Crystal, Case, Method, Remark, Result
"near-interface O vacancy with 2 N substituted for 2 O beside it, for amorphous SiO₂ on amorphous InGaZnO₄", "within non-crystalline SiO₂, 0.3 Å from interface no. 1", HSE06, one site in one model; a metastable level; the defect moves or rebonds away from this site; includes a wider rearrangement of the stack; this method missed its lab check, (+1/0) charge transition level above the VBM of amorphous InGaZnO₄ 1.03 eV
N on O's site near the interface of amorphous Al2O3 on amorphous InGaZnO4, "1.4 Å into the amorphous Al2O3 from interface 2, at a site bonded to 3 Al", HISS, one site in one model; the same calculation in HSE06 missed its lab check, (0/-1) charge transition level above the VBM of amorphous InGaZnO₄ 2.90 eV
interstitial O atom in the vicinity of the a-HfO₂/a-InGaZnO₄ interface, "depth 1.6 Å in a-InGaZnO₄ from interface 1, coordination: 1 In + 1 O + 1 Zn (q = 0), 1 Hf + 1 In + 1 Zn (q = -2)", HSE06, one site in one model; the glass itself may hold the carrier; includes a wider rearrangement of the stack; not converged with the cell's size; this method missed its lab check, (0/-2) charge transition level above the VBM of amorphous InGaZnO₄ 1.85 eV; depth of the (0/-2) defect level below the conduction band edge of amorphous InGaZnO₄ 0.77 eV; (0/-2) charge transition level above the VBM of amorphous HfO₂ 1.59 eV; depth of the (0/-2) defect level below the conduction band edge of amorphous HfO₂ 3.96 eV